The (11-20) surface of Mg2B (space group P-3m1) (6.3 Å film) was studied in r²SCAN, where its specific surface energy equals 1.22 J/m².
A (10-10)-oriented surface of trigonal Al3Ni2Pt (space group P-3m1, trigonal) (7.2 Å thick film) was studied in HSE (remark: doubtful: it includes the strain energy of another functional's geometry), where its specific surface energy equals 1.84 J/m².
Within HSE, a (100)-oriented surface of orthorhombic Ca2CdAsBi (space group Cmc2_1, orthorhombic) (8.9 Å thick film) is found to have a computed bandgap energy of 0.59 eV.
Within mBEEF, a neutral Ca interstitial in Ca4MgS5 (space group Immm) (30-atom cell, from the pure elements) (remark: doubtful: it includes the strain energy of another functional's geometry) is found to have a defect formation enthalpy ΔHf of 2.92 eV.